Q: What does PET-MAD-S 1.6 (machine-learned potential) give for NaAuSe [P63/mmc] (remark: doubtful: the cell is unstable against strain in DFT)?
A: The Voigt–Reuss–Hill shear modulus is 12.05 GPa, the modulus of elasticity (Hill average) is 32.92 GPa, the second-order elastic constant C11 is 101.4 GPa, the second-order elastic constant C12 is 78.46 GPa, the second-order elastic constant C13 is 14.31 GPa and the second-order elastic constant C33 is 36.56 GPa.

Q: What does DFT-LDA give for wurtzite CdTe?
A: The Voigt–Reuss–Hill shear modulus is 13.57 GPa, the modulus of elasticity (Hill average) is 37.16 GPa, the second-order elastic constant C11 is 66.43 GPa, the second-order elastic constant C12 is 40.73 GPa and the second-order elastic constant C13 is 33.63 GPa.
Experimentally, CdTe (F-43m) has a shear modulus of 14.2 GPa. Experimentally, CdTe (zincblende, F-43m) has a Young's modulus of 37 GPa.

Q: What does MACE-MPA-0 (machine-learned potential) give for TiMoN2 [P-3m1] (P-3m1 order with 62% unlike pairs)?
A: The Voigt–Reuss–Hill shear modulus is 151.9 GPa, the modulus of elasticity (Hill average) is 396.7 GPa, the maximum zone-centre vibrational frequency of the computational cell is 563.0 cm-1, the total energy with respect to the Cc-ordered phase is -18.77 meV atom⁻¹, the ν (Hill average) is 0.306 and the isotropic aggregate VP is 8.674 km s⁻¹.

Q: What does rev-vdW-DF2 give for PdSeS [P21/c]?
A: The Voigt–Reuss–Hill shear modulus is 23.62 GPa, the modulus of elasticity (Hill average) is 61.38 GPa, the ν (Hill average) is 0.299, the isotropic aggregate VP is 3.705 km s⁻¹, the aggregate shear-wave velocity VS is 1.982 km s⁻¹ and the elastic-constant Debye temperature TD is 242.7 K.

Q: What does MACE-MPA-0 (machine-learned potential) give for Sr2AlNbO6 [P4/mmm]?
A: The Voigt–Reuss–Hill shear modulus is 99.76 GPa, the modulus of elasticity (Hill average) is 248.9 GPa, the second-order elastic constant C11 is 308.8 GPa, the second-order elastic constant C12 is 88.13 GPa, the second-order elastic constant C13 is 95.52 GPa and the second-order elastic constant C33 is 301.7 GPa.

Task: estimate the MACE-MPA-0 (machine-learned potential) result for cubic perovskite RbVF3.
Answer: Voigt–Reuss–Hill shear modulus 40.22 GPa, modulus of elasticity (Hill average) 100.4 GPa, ν (Hill average) 0.248, isotropic aggregate VP 5.392 km s⁻¹, aggregate shear-wave velocity VS 3.122 km s⁻¹ and elastic-constant Debye temperature TD 413.2 K

Q: What does GGA-PBEsol give for Ga2AlNP2 [P3m1]?
A: The Voigt–Reuss–Hill shear modulus is 47.48 GPa, the modulus of elasticity (Hill average) is 122.6 GPa, the second-order elastic constant C11 is 156.8 GPa, the second-order elastic constant C12 is 66.46 GPa, the second-order elastic constant C13 is 55.89 GPa and the second-order elastic constant C33 is 216.5 GPa.

Q: What does PET-OMat-S (machine-learned potential) give for HfMoN2 [P-6m2]?
A: The Voigt–Reuss–Hill shear modulus is 181.7 GPa, the modulus of elasticity (Hill average) is 452.9 GPa, the second-order elastic constant C11 is 521.9 GPa, the second-order elastic constant C12 is 158.1 GPa, the second-order elastic constant C13 is 176.4 GPa and the second-order elastic constant C33 is 627.4 GPa.

Task: estimate the GGA-PBE result for TlCl [Fm-3m].
Answer: Voigt–Reuss–Hill shear modulus 7.03 GPa, modulus of elasticity (Hill average) 18.74 GPa, second-order elastic constant C11 37.91 GPa, second-order elastic constant C12 9.18 GPa and second-order elastic constant C44 4.16 GPa
Experiment gives TlCl (Pm-3m) a shear modulus of 9.2 GPa and a Young's modulus of 24 GPa.

Task: estimate the GFN1-xTB (tight binding) result for ZrSi5N8 [I-4] (remark: doubtful: the cell is unstable against strain in DFT).
Answer: Voigt–Reuss–Hill shear modulus 59.33 GPa, modulus of elasticity (Hill average) 161.5 GPa, second-order elastic constant C11 249.4 GPa, second-order elastic constant C12 183.9 GPa, second-order elastic constant C13 160.9 GPa and second-order elastic constant C33 241.9 GPa

Q: What does MACE-MPA-0 (machine-learned potential) give for Ta2HfNbCo6Ge2 [P3m1]?
A: The Voigt–Reuss–Hill shear modulus is 86.58 GPa, the modulus of elasticity (Hill average) is 226.8 GPa, the second-order elastic constant C11 is 345.9 GPa, the second-order elastic constant C12 is 136.0 GPa, the second-order elastic constant C13 is 124.5 GPa and the second-order elastic constant C33 is 326.5 GPa.

Q: What does DFT-LDA give for In2GaPSb2 [P3m1] (remark: doubtful)?
A: The Voigt–Reuss–Hill shear modulus is 28.02 GPa, the modulus of elasticity (Hill average) is 71.91 GPa, the second-order elastic constant C11 is 95.87 GPa, the second-order elastic constant C12 is 37.40 GPa, the second-order elastic constant C13 is 30.76 GPa and the second-order elastic constant C33 is 108.3 GPa.

Task: estimate the GFN1-xTB (tight binding) result for MoSSe [P63mc] (remark: doubtful: it relaxed to a cell whose proportions differ from the given one's by over 8%).
Answer: Voigt–Reuss–Hill shear modulus 22.58 GPa, modulus of elasticity (Hill average) 58.78 GPa, second-order elastic constant C11 137.3 GPa, second-order elastic constant C12 34.77 GPa and second-order elastic constant C13 10.26 GPa

Q: What does revTPSS give for cubic CsCaBr3?
A: The Voigt–Reuss–Hill shear modulus is 11.52 GPa, the modulus of elasticity (Hill average) is 29.00 GPa, the second-order elastic constant C11 is 45.30 GPa, the second-order elastic constant C12 is 7.40 GPa and the second-order elastic constant C44 is 8.16 GPa.

Q: What does PET-OMAD-S (machine-learned potential) give for YSc2In2N5 [Cmcm]?
A: The Voigt–Reuss–Hill shear modulus is 110.6 GPa, the modulus of elasticity (Hill average) is 274.8 GPa, the maximum zone-centre vibrational frequency of the computational cell is 582.4 cm-1, the total energy with respect to the I4mm-ordered phase is -0.536 meV atom⁻¹, the ν (Hill average) is 0.242 and the isotropic aggregate VP is 7.123 km s⁻¹.

Q: What does SevenNet-0 (machine-learned potential) give for ordered Sn0.5Si0.5O2 [I-4]?
A: The Voigt–Reuss–Hill shear modulus is 15.36 GPa, the modulus of elasticity (Hill average) is 35.94 GPa, the second-order elastic constant C11 is 46.81 GPa, the second-order elastic constant C12 is -10.86 GPa, the second-order elastic constant C13 is 14.39 GPa and the second-order elastic constant C33 is 39.55 GPa.

Q: What does MACE-MPA-0 (machine-learned potential) give for KLaMoO4 [P4/nmm]?
A: The Voigt–Reuss–Hill shear modulus is 34.73 GPa, the modulus of elasticity (Hill average) is 90.72 GPa, the second-order elastic constant C11 is 130.2 GPa, the second-order elastic constant C12 is 34.89 GPa, the second-order elastic constant C13 is 62.75 GPa and the second-order elastic constant C33 is 124.2 GPa.

Q: What does GGA-PBE give for rhombohedral GeSe [R3m]?
A: The Voigt–Reuss–Hill shear modulus is 25.22 GPa, the modulus of elasticity (Hill average) is 61.49 GPa, the second-order elastic constant C11 is 98.29 GPa, the second-order elastic constant C12 is 23.95 GPa and the second-order elastic constant C13 is 21.67 GPa.

Q: What does PET-OMat-S (machine-learned potential) give for InGa3Al2N6 [Cm]?
A: The Voigt–Reuss–Hill shear modulus is 100.9 GPa and the modulus of elasticity (Hill average) is 251.6 GPa.

Task: estimate the PET-OMat-S+D3(BJ) (machine-learned potential) result for ordered Ge1.5Si1.5N4 [R3].
Answer: Voigt–Reuss–Hill shear modulus 120.9 GPa, modulus of elasticity (Hill average) 307.5 GPa, second-order elastic constant C11 414.1 GPa, second-order elastic constant C12 140.0 GPa, second-order elastic constant C13 114.5 GPa and second-order elastic constant C33 451.9 GPa

Q: What does DFT-LDA give for SnGeS2 [P4/mmm]?
A: The Voigt–Reuss–Hill shear modulus is 37.84 GPa, the modulus of elasticity (Hill average) is 96.07 GPa, the second-order elastic constant C11 is 117.8 GPa, the second-order elastic constant C12 is 75.40 GPa, the second-order elastic constant C13 is 14.44 GPa and the second-order elastic constant C33 is 181.0 GPa.

Task: estimate the PET-MAD-S 1.6 (machine-learned potential) result for B2 CdAu [Pm-3m].
Answer: Voigt–Reuss–Hill shear modulus 13.34 GPa, modulus of elasticity (Hill average) 38.31 GPa, second-order elastic constant C11 103.1 GPa, second-order elastic constant C12 98.96 GPa, second-order elastic constant C44 35.22 GPa and ν (Hill average) 0.436
As measured, it has a C11 of 90.3 GPa (bcc, ordered, single crystal), a C12 of 82.9 GPa (bcc, ordered, single crystal) and a C44 of 43.9 GPa (bcc, single crystal, ordered).

Task: estimate the GGA-PBEsol result for ScInN2 [P4/mmm].
Answer: Voigt–Reuss–Hill shear modulus 119.9 GPa, modulus of elasticity (Hill average) 297.0 GPa, second-order elastic constant C11 374.4 GPa, second-order elastic constant C12 78.92 GPa and second-order elastic constant C13 123.0 GPa

Q: What does MACE-MPA-0 (machine-learned potential) give for FeRe2CSn [P4/mmm] (remark: not the ground state)?
A: The Voigt–Reuss–Hill shear modulus is 88.22 GPa, the modulus of elasticity (Hill average) is 242.2 GPa, the second-order elastic constant C11 is 541.5 GPa, the second-order elastic constant C12 is 221.4 GPa, the second-order elastic constant C13 is 243.7 GPa and the second-order elastic constant C33 is 388.1 GPa.